Calculated properties

compound & space group & system & theory & remark & average volume per atom [Å^3/atom] \\
\hline
ZrIrZnIn & F-43m, No. 216 & under uniaxial strain of +1% in the [110] direction & DFT-PBEsol & - & 17.0 \\
Cd$_2$MnS$_3$ & P6$_3$mc, No. 186 & (11-20) biaxial strain, ε = +3% & PET-OMat-S (machine-learned potential) & not the ground state & 25.5 \\
NiPd$_3$O$_4$ & Fmmm, No. 69 & - & DFT-r2SCAN & - & 11.8 \\
Sr$_2$N$_2$Cl & C2/c, No. 15 & (001) biaxial strain, ε = -3% & HISS & - & 18.9 \\